First-principles data

HSE06 ΔSCF on r2SCAN+rVV10 geometries predicts that a C atom (in C3H6O; bonded to 3 H and C; C-C 1.51 Å) of reacted acetone (inserted into a surface Si-O bond) on amorphous SiO2 with 4.1 F per nm² (coverage 0.69 per nm²) (remark: not checked against measurements; one small patch, and a learned potential made the glass; the surface is metastable, as it has a lower form; other products may be lower) has a core-level C 1s binding-energy shift (relative to C bonded to 3 H and C in gaseous acetone) of -0.68 eV.
r2SCAN ΔSCF on r2SCAN+rVV10 geometries gives a C atom (bonded to 3 H and N; one of 2 alike) of intact adsorbed 1,3-dimethylimidazol-2-ylidene on amorphous HfO2 with 6.7 OH groups/nm² (coverage 0.84 × 10¹⁴ cm⁻²) (remark: not checked against measurements; one small patch, and a learned potential made the glass) a core-level C 1s binding-energy shift (relative to C bonded to 3 H and N in gaseous IMe) of -0.78 eV, an initial-state part of the C 1s shift (relative to C bonded to 3 H and N in gaseous IMe) of 0.44 eV and a final-state (screening) part of the C 1s shift (relative to C bonded to 3 H and N in gaseous IMe) of -1.22 eV.
HSE06 ΔSCF on r2SCAN+rVV10 geometries gives a C atom (bonded to H and 2 C; one of 4 alike) of intact adsorbed benzotriazole on pristine α-Al2O3(0001) (coverage 0.73 × 10¹⁴ cm⁻²) (remark: not checked against measurements; less sure, as electrons probably drifted into a level that the hole pulls down) a core-level C 1s binding-energy shift (relative to C bonded to H and 2 C in gaseous benzotriazole, 1.38 and 1.41 Å from its heavy neighbours) of -0.38 eV.
PBEsol ΔSCF on r2SCAN+rVV10 geometries gives a C atom (bonded to O and Co, and to 3 Ru of the surface; one of 2 alike) of intact adsorbed CoCp(CO)2 on pristine ruthenium (0001) substrate (coverage 0.99 × 10¹⁴ cm⁻²) (remark: not checked against measurements; at best metastable, as a reacted form is lower) a C 1s CLS (ref. C bonded to O and Co in gaseous Co(C5H5)(CO)2, work function of the adsorbate-free surface added) of -2.21 eV.
RPBE ΔSCF on r2SCAN+rVV10 geometries predicts that a C atom (in C8H13Pt; bonded to 3 C) of the adsorbed product of the step Pt(MeCp)Me3 → Pt(MeCp)Me2* + Me* on pristine iridium (111) substrate (coverage 0.98 × 10¹⁴ cm⁻²) (remark: not checked against measurements; the product may have lower forms) has a core-level C 1s binding-energy shift (relative to C bonded to 3 C and Pt in gaseous Pt(MeCp)Me3, after adding the adsorbate-free surface's work function) of -1.63 eV.
PBEsol ΔSCF on r2SCAN+rVV10 geometries gives a C atom (bonded to H, 2 C and Hf; one of 5 alike) of intact adsorbed HfCp(NMe2)3 on bare Mo(110) (coverage 0.89 per nm²) (remark: not checked against measurements; the hole is probably overscreened in this small cell; a charge-transfer final state, so the main line may lie higher) a core-level C 1s binding-energy shift (relative to C bonded to H, 2 C and Hf in gaseous HfCp(NMe2)3, after adding the adsorbate-free surface's work function) of 0.05 eV.